Calculated properties

At the DFT (r2SCAN) level, Ni₅Ta (P4/mmm) shows a magnetization M of 0.24 μB per atom. According to r2SCAN+SOC, CuCo₃CaB (P6/mmm) has a magnetization M of 0.46 μB per atom. At the DFT (r2SCAN) level, Pt₄Fe₂MoCu (P4/mmm) (+1.5% biaxial strain in the (001) plane, other dimensions held) shows a magnetization M of 0.93 μB per atom. At the MS0 level, In₂Ni₃ (P3̄m1) (on the lattice of Ag3In2) shows a magnetization M of 0.30 μB per atom. According to N12, Fe₅ZrTa₄ (P4/mmm) (at 6 GPa) has a magnetization M of 0.35 μB per atom. According to DFT (r2SCAN), Al₆CoNi₃Pt₂ (Amm2) has a magnetization M of 0.09 μB per atom. According to hybrid DFT (HSE06), Mn₃Sr₂Sb₂O₂ (I4/mmm) (spins ferromagnetic) has a magnetization M of 1.57 μB per atom. According to hybrid DFT (HSE06), SrRuTeO6 (P312) (-2.25% biaxial strain in the (0001) plane) has a magnetization M of 0.22 μB per atom. At the DFT (PBEsol) level, VTe (Cmcm) (-2% biaxial strain in the (001) plane) shows a magnetization M of 0.00 μB per atom. At the DFT (PBEsol) level, PdFeOTe (Pmmn) (spins up-down-up-down) shows a magnetization M of 0.00 μB per atom. According to HSE06+D3(BJ), VZrMo₂Se₈ (Pmm2) has a magnetization M of 0.07 μB per atom. According to SCAN+rVV10, Ta2MnCuPt12 (I4/mmm) has a magnetization M of 0.31 μB per atom.